According to r2SCAN, Al5Ga3P4As4 (P1) (uniaxial [100] strain of -4.5%, laterally clamped) has a density of states N(E) averaged over approximately EF ± 0.4 eV of 0.208 states/eV per atom, an energy difference ΔE with respect to the unstrained lattice of 17.36 meV/atom and a σ (uniaxial, tension positive) of -7.664 GPa.
At the PBEsol level, PdPtBi2O8 (P2/m) (+0.5% isotropic strain within the (100) plane) shows a largest O–ligand distance in the first coordination shell of 2.387 angstrom and a relative change in the (100) interplanar spacing of -0.712 %.
According to optB86b-vdW, FeGa2 (Fddd) (remark: doubtful: the gap is so narrow that the bands may be crossed or inverted) has a theoretical minimum vertical band gap of 0.653 eV.
According to PBEsol, Y2O2Te (I4/mmm) (+1% biaxial strain in the (110) plane) (remark: doubtful) has an electron effective mass of 1.90 mₑ.
According to PBEsol, K4TlInCl6 (C2/m) (+1.5% isotropic strain within the (010) plane) has an energy difference ΔE with respect to the unstrained lattice of 1.359 meV/atom and a mean in-plane stress (negative in compression) of 0.463 GPa.
At the r2SCAN level, La3Ni2Sn7 (Cmmm) shows an a-axis lattice constant of 4.621 angstrom, a unit cell dimension b of 27.78 angstrom, a c-axis lattice parameter of 4.635 angstrom, a mass per unit volume of 7.618 g cm⁻³, a mean NN distance of 2.797 angstrom and a shortest La–X distance (X in the first shell) of 3.273 angstrom.
At the rev-vdW-DF2 level, HfZr2Se6 (P-31c) (+2% (0001) biaxial strain, out-of-plane dimension fixed) shows an electron effective mass of 0.52 mₑ.
According to vdW-DF3-opt1, WTlCl6 (F-43m) has an average volume per atom of 27.4 Å³/atom.
According to PBEsol, Cr3Sn (Pm-3n) has a density of states N(E) averaged over approximately EF ± 0.2 eV of 0.966 states/eV per atom, a VRH shear modulus G of 95.83 GPa, a Young's modulus (Voigt–Reuss–Hill average) of 250.7 GPa, an elastic stiffness c11 of 361.7 GPa, an elastic stiffness c12 of 145.9 GPa and an elastic stiffness c44 of 88.53 GPa.
According to HSE06, Ba2SrSn2O7 (I4/mmm) (at 15 GPa) has a theoretical E_gap of 4.75 eV.
According to rSCAN, HfSi (P63/mmc) (remark: doubtful: it includes the strain energy of another functional's geometry) has a formation enthalpy of -0.22 eV atom⁻¹. Experimentally, HfSi (Pnma) has a formation enthalpy of -34 kcal/mol (298 K, listed as formation energy).
According to rMS-RPBEl, ZrCo2Ga Heusler alloy (+2% (001) biaxial strain, out-of-plane dimension fixed) has a magnetic moment per atom of 0.25 μB per atom.